{"formula": "InAlP2 (space group P-4m2) with 12.5% of the Al atoms replaced by Si (1.4×10²¹ cm⁻³)", "case": "chemically ordered alloy, periodic neutral impurities, r2SCAN lattice of the undoped host, spin-orbit coupling neglected", "xc": "HSE06 on r2SCAN geometries", "remark": "not checked against measurements; unreliable, as the coarse k-mesh may polarize the carriers falsely", "valence band edge spin splitting (minority minus majority) [eV]": 0.007, "exchange splitting of the conduction band minimum (minority minus majority spin) [eV]": 0.112}